Calculated properties

Within HSE, a neutral Y vacancy (site 1 of 2) in Y3Sc4N7 [R-3m] (42-atom cell, from the pure elements) (remark: doubtful: it includes the strain energy of another functional's geometry) is found to have a formation energy E_f of 10.21 eV. A neutral P interstitial in InGa4P3As2 [I-4m2] (30-atom cell, from the pure elements) was studied in HSE (remark: doubtful: it includes the strain energy of another functional's geometry), where its formation energy E_f equals 3.57 eV. A neutral O vacancy (V_O) in Ca1 Gd2 O4 [Fd-3m, #227] (28-atom cell, from the pure elements) was studied in SevenNet-0 (machine-learned potential), where its formation energy E_f equals 6.94 eV. Within GGA-PBEsol, a neutral Ge vacancy (V_Ge) in Ge2 Si1 Sr5 [I4/mcm, #140] (32-atom cell, from the pure elements) is found to have a formation energy E_f of 1.82 eV. Within rev-vdW-DF2, a neutral Hf vacancy (V_Hf) (site 2 of 3) in Hf3 Se7 Te1 Zr1 [P3m1, #156] (36-atom cell, from the pure elements) is found to have a formation energy E_f of 7.10 eV. A neutral Ta-on-Ti antisite defect (Ta_Ti) in B3 Ta1 Ti1 [Cmcm, #63] (50-atom cell, from the pure elements) was studied in r²SCAN+SOC (remark: doubtful: it includes the strain energy of another functional's geometry), where its formation energy E_f equals 0.83 eV. A neutral Rh vacancy (V_Rh) in Ag2 Cl6 Rh1 [R-3, #148] (36-atom cell, from the pure elements) was studied in HSE06+D3(BJ) (remark: doubtful: it includes the strain energy of another functional's geometry), where its formation energy E_f equals 4.12 eV. A neutral Sc vacancy (V_Sc) (site 5 of 6) in Al1 In1 N8 Sc6 [Cm, #8] (32-atom cell, from the pure elements) was studied in GGA-PBEsol, where its formation energy E_f equals 9.52 eV. Within BEEF-vdW, a neutral Ni vacancy (V_Ni) (next to 1 Co, 7 Cu and 4 Ni) in Co1 Cu5 Ni2 [Pm, #6] (32-atom cell, from the pure elements) (remark: doubtful: it includes the strain energy of another functional's geometry) is found to have a formation energy E_f of 1.07 eV. Within HSE, a neutral Mg-on-Rh antisite defect (Mg_Rh) in Mg4 Ni1 Rh1 [P4/mmm, #123] (24-atom cell, from the pure elements) (remark: doubtful: it includes the strain energy of another functional's geometry) is found to have a formation energy E_f of 1.90 eV. Within PET-OMat-S (machine-learned potential), a neutral As vacancy (V_As) (site 1 of 4) in ordered InP0.5As0.5 [P3m1, #156] (48-atom cell, from the pure elements) is found to have a formation energy E_f of 2.01 eV. A neutral Nb-on-Ti antisite defect (Nb_Ti) in Al2 C4 Nb5 Ti1 [P-3m1, #164] (48-atom cell, from the pure elements) was studied in SevenNet-0 (machine-learned potential), where its formation energy E_f equals 0.67 eV. Within GAM, a neutral Ni-on-Nb antisite defect (Ni_Nb) in Au1 Nb6 Ni1 [Pm-3, #200] (32-atom cell, from the pure elements) (remark: doubtful: it includes the strain energy of another functional's geometry) is found to have a formation energy E_f of 0.21 eV. Within r²SCAN, a neutral In-on-Bi antisite defect (In_Bi) in Au4 Bi1 In1 Sb2 [I4/mmm, #139] (32-atom cell, from the pure elements) is found to have a formation energy E_f of -0.49 eV. Within r²SCAN, a neutral La-on-Ti antisite defect (La_Ti) in La1 Rh2 Ti2 [I4/mmm, #139] (25-atom cell, from the pure elements) is found to have a formation energy E_f of 1.40 eV. Within MACE-MPA-0+D3(BJ) (machine-learned potential), a neutral Y vacancy (V_Y) (site 1 of 2) in N2 Sc1 Y1 [Pmmm, #47] (24-atom cell, from the pure elements) is found to have a formation energy E_f of 8.51 eV. Neutral interstitial Ge (Ge_i) in ordered Ge0.75Si0.25C [P-6m2, #187] (32-atom cell, from the pure elements) was studied in rVV10 (remark: doubtful), where its formation energy E_f equals 1.69 eV. Within HSE, a neutral Ta vacancy (V_Ta) in Ir1 Ta1 [P4/mmm, #123] (32-atom cell, Ta-rich) (remark: doubtful: it includes the strain energy of another functional's geometry) is found to have a formation energy E_f of 2.58 eV. Neutral interstitial Se (Se_i) in Ge4 S1 Se4 Sn1 [Cm, #8] (30-atom cell, from the pure elements) was studied in DFT-LDA (remark: doubtful: it includes the strain energy of another functional's geometry), where its formation energy E_f equals 1.88 eV. A neutral Si vacancy (next to 3 Hf and 6 Pd) in HfPdSi [P31m] (27-atom cell, from the pure elements) was studied in BEEF-vdW (remark: doubtful: it includes the strain energy of another functional's geometry), where its formation energy E_f equals 1.40 eV. Within MACE-MPA-0 (machine-learned potential), a neutral Nb vacancy (V_Nb) in ordered Ta0.75Nb0.25P [Imm2, #44] (32-atom cell, from the pure elements) is found to have a formation energy E_f of 3.17 eV. A neutral Ga vacancy (site 5 of 5) in SrAg3Ga9 [P-1] (26-atom cell, from the pure elements) was studied in OFR2 (remark: doubtful: it includes the strain energy of another functional's geometry), where its formation energy E_f equals 0.25 eV. A neutral Pt vacancy (V_Pt) in Bi1 La1 Pt1 [P63mc, #186] (54-atom cell, from the pure elements) was studied in r²SCAN, where its formation energy E_f equals 0.80 eV. Within PET-OMat-S (machine-learned potential), a neutral Ga vacancy (V_Ga) in Ga1 Ni4 Sc1 [F-43m, #216] (24-atom cell, from the pure elements) is found to have a formation energy E_f of 2.02 eV. A neutral Ca vacancy (V_Ca) in Ca4 In1 Sb1 [P4/mmm, #123] (24-atom cell, from the pure elements) was studied in DFT-LDA, where its formation energy E_f equals 1.82 eV. A neutral Se vacancy (V_Se) (6-fold site) in Cu3 K1 Se2 [C2/m, #12] (36-atom cell, from the pure elements) was studied in GGA-PBEsol, where its formation energy E_f equals 2.18 eV. A neutral Zr vacancy in Hf3Zr3VBi2 [P31m] (27-atom cell, from the pure elements) was studied in HSE (remark: doubtful: it includes the strain energy of another functional's geometry), where its formation energy E_f equals 2.14 eV. A neutral Cu vacancy (V_Cu) (7-fold site) in Cu7 Sc3 Zn2 [C2/m, #12] (36-atom cell, from the pure elements) was studied in PET-MAD-S 1.6 (machine-learned potential), where its formation energy E_f equals 1.36 eV. Within SG4, neutral interstitial Zn (Zn_i) in Au1 Pt4 Zn10 [C2/m, #12] (45-atom cell, from the pure elements) (remark: doubtful: it includes the strain energy of another functional's geometry) is found to have a formation energy E_f of -1.04 eV. A neutral Cu-on-Zr antisite defect (Cu_Zr) (16-fold site) in Cu3 Zr1 [C2/m, #12] (36-atom cell, Cu-rich) was studied in SevenNet-0 (machine-learned potential), where its formation energy E_f equals -0.19 eV. Within r²SCAN+SOC, a neutral N vacancy (V_N) (site 3 of 3) in C2 Hf4 N3 Zr1 [I4mm, #107] (50-atom cell, from the pure elements) (remark: doubtful: it includes the strain energy of another functional's geometry) is found to have a formation energy E_f of 3.57 eV. A neutral Ta-on-Nb antisite defect (Ta_Nb) in ordered Ta1.6Nb0.4C [P-1, #2] (30-atom cell, from the pure elements) was studied in r²SCAN, where its formation energy E_f equals -0.16 eV.